Simulation summary

Crystal & Symmetry & System & Theory & Remark & Result \\
\hline
cubic yttrium oxide & - & yttrium-site hafnium next to an oxygen vacancy defect, charge +1, on the Y site with 6 O at 2.25 to 2.33 Å, atom: O with 1 Hf at 2.09 Å and 3 Y at 2.30 to 2.37 Å, 2.1 Å from the defect & HSE06 ΔSCF on r2SCAN geometries & such values missed their lab check & O 1s XPS chemical shift relative to the defect-free host 0.58 eV \\
decomposition of surface-bound Al(C$_2$H$_5$) to surface-bound Al and C$_2$H$_5$ on Al-terminated NiAl(100) & - & - & harmonic transition-state theory on optB88-vdW//rev-vdW-DF2 & the same calculation in rev-vdW-DF2 missed its lab check on barriers; the barrier may be too low, as DFT didn't follow the whole path & lg(k$_{fwd}$/s⁻¹) at 200 °C 4.9; lg(k$_{fwd}$/s⁻¹) at 300 °C 6.1; lg(k$_{fwd}$/s⁻¹) at 400 °C 7.0; log10 of the site-normalized backward rate constant in s⁻¹ at unit coverages, 300 °C 3.9 \\
F on O's site in amorphous In-Ga oxide (In:Ga = 1:1) & - & at an O site originally bonded to Ga at 1.88 Å, Ga at 1.90 Å, In at 2.18 Å & HSE06 (relaxed in HSE06) & a learned potential made the glass; not checked against measurements; one site in one model; one of its charges may have a lower form; a lower form exists; may include the glass's own relaxation; it settled at another place or with other bonds & (+1/-1) level's depth below the conduction band minimum -0.89 eV \\
gallium nitride & - & gallium-site palladium, charge +1, spin 1, about C3v symmetry, nucleus: Ga with 4 N at 1.94 to 1.99 Å, 5.14 Å from the atom with the most spin & HSE06 & the isotropic part lacks core polarization & ⁶⁹Ga principal hyperfine coupling constant (smallest in magnitude) -2.53 MHz; middle principal value of A(⁶⁹Ga) by magnitude -2.78 MHz; gallium-69 hyperfine parameter along the principal axis of strongest coupling -2.78 MHz \\
the reaction Mo((CH3)3CN)2(N(CH3)2)2* → Mo((CH3)3CN)2(CH3NCH2)(N(CH3)2)* + H* on Si-terminated tetragonal MoSi2(112) precovered with 2.4 N(CH3)2 per nm² & - & 1.65 nm² cell & r2SCAN+rVV10//rev-vdW-DF2 & the same calculation in rev-vdW-DF2 missed its lab check on clean surfaces' barriers & activation energy from the adsorbed reactant 1.89 eV; transition-state level on the energy profile, with the gas-phase reactant as zero -0.78 eV \\
reactant complex (RC) for the ligand-exchange reaction MoF$_5$ + BCl$_3$ → MoClF$_4$ + BCl$_2$F in the gas phase & - & 2S+1 = 2 & r2SCAN-D4//ωB97X-D3(BJ) & not checked against measurements & ΔH(298 K) relative to separated reactants -18.6 kJ/mol \\
an O vacancy near the interface of orthorhombic Hf0.5Zr0.5O2(100) on amorphous SiO2 & - & 1.8 Å into the orthorhombic Hf0.5Zr0.5O2 from interface 1, total charge +2, reaction: H in the O vacancy + H on a nearby anion → the vacancy + H2 & HSE06 & one path at one site in one model; the vacancy has moved by the end; may include a change elsewhere in the stack; not checked against measurements & backward barrier 3.21 eV \\
CoCp2 adsorbed on fluorinated β-Ga2O3(010), with 2.9 terminal F and 8.7 bridging F per nm² & - & intact molecule, surface coverage 0.73 nm^-2 & HSE06-D3//r2SCAN+rVV10 & not checked against measurements; the surface is metastable, as it has a lower form; a bond of the surface opens & E$_{slab}$+ads − E$_{slab}$ − E$_{ads}$,free -1.80 eV \\
gaseous CH3C(CH3)NCHCH2 & - & partial pressure 10 Pa in 100 Pa of N$_2$ & unimolecular rate theory on ωB97M-V//PBE0-D3(BJ) & this method missed its lab check on main-group rates; faster routes may be missing & log k upper limit (base 10, k in s⁻¹) for total one-step unimolecular decomposition at 100 °C -31.6; log k upper limit (base 10, k in s⁻¹) for total one-step unimolecular decomposition at 200 °C -20.8; log k upper limit (base 10, k in s⁻¹) for total one-step unimolecular decomposition at 300 °C -13.7; log k upper limit (base 10, k in s⁻¹) for total one-step unimolecular decomposition at 400 °C -8.8; temperature where the upper bound to the summed rate of one-step unimolecular decomposition pathways equals 0.01 s⁻¹ 610 °C \\
bare monoclinic ZrO2(-111) & - & C atom (in C9H21O3Ti; bonded to H, O and 2 C; one of 3 alike) of reacted Ti(OiPr)4 (split into C9H21O3Ti (on O and Zr) and C3H7O (on Zr)), coverage 0.56 per nm² & PBEsol ΔSCF on r2SCAN+rVV10 geometries & not checked against measurements; other products may be lower & core-level C 1s binding-energy shift (relative to C bonded to H, O and 2 C in gaseous Ti(OiPr)4) -0.22 eV \\
amorphous HfO2 with 6.7 F per nm² & - & Si atom (in Cl3Si; bonded to 3 Cl, and to O of the surface) of reacted SiCl4 (split into Cl3Si (on O) and Cl (on Hf)), coverage 0.84 per nm² & PBEsol ΔSCF on r2SCAN+rVV10 geometries & its lab check passed, but had no case like this; one small patch, and a learned potential made the glass; the surface is metastable, as it has a lower form; other products may be lower & Si 2p3/2 binding energy (referenced to the vacuum level of the adsorbate-free surface, calibrated to one measured line) 108.78 eV \\
indium nitride & - & indium-site lanthanum, charge state 0, orientational average & r2SCAN + T-matrix and Boltzmann transport & this method missed its lab check & phononic thermal conductivity at 300 K with 1 × 10¹⁷ defects per cubic centimeter 118 W/(m·K); phononic thermal conductivity at 300 K with 1 × 10¹⁸ defects per cubic centimeter 116 W/(m·K); lattice thermal conductivity at 300 K for a defect concentration of 1 × 10¹⁹ cm⁻³ 105 W/(m·K); κ$_{latt}$(300 K) at a defect concentration of 1×10²⁰ cm⁻³ 67.5 W/(m·K); κ$_L$ at 300 K with 1 × 10²¹ defects/cm³ 23.8 W/(m·K) \\
luzonite Ga$_{0.75}$Al$_{0.25}$As & - & gold interstitial, ordered compound, μ$_i$ set to the pure elements & rev-vdW-DF2 with HSE06 band edges & a lower state may be missing; not checked against measurements & defect formation energy at mid-gap 2.51 eV; favored charge state for the Fermi level at the gap center 1 e \\
SiH$_3$Cl* → SiH$_3$* + Cl* on O-precovered, Si-terminated tetragonal WSi$_2$(112) (12.9 O/nm²) & - & slab cell with a surface area of 1.24 nm² & harmonic transition-state theory on RPBE//rev-vdW-DF2 & the surface itself rearranges; it may split as it lands; may include a further rebuilding of the surface; the reactant is unbound in this method, so this means little & lg(k$_{fwd}$/s⁻¹) at 200 °C -8.6; lg(k$_{fwd}$/s⁻¹) at 300 °C -5.0; lg(k$_{fwd}$/s⁻¹) at 400 °C -2.5 \\
zinc-blende ZnS & F-43m, #216 & zinc-site vanadium & DD-RSH-CAM & this method missed its lab check on levels & 0–0 transition energy for hole capture starting from charge state 0 2.06 eV; E$_{rel}$ (h⁺ capture at q = 0) 0.51 eV; average phonon energy ⟨ħω⟩ for hole trapping at a defect of charge 0 36 meV; Huang–Rhys factor (lower bound) for hole capture in the 0 charge state 14.2; classical hole capture barrier (q = 0) 1.17 eV; peak emission energy E$_{em}$ for hole capture at charge 0 (if radiative) 1.55 eV \\
gas-phase reaction WOF4(NCMe) → WOF4 + MeCN & - & NCMe: acetonitrile & a collision-limit estimate on PBE0-D3(BJ) & not checked against measurements & common logarithm of an upper bound on the high-pressure-limit rate constant in s⁻¹ at 200 °C 9.5; common logarithm of an upper bound on the high-pressure-limit rate constant in s⁻¹ at 300 °C 10.9; common logarithm of an upper bound on the high-pressure-limit rate constant in s⁻¹ at 400 °C 11.8 \\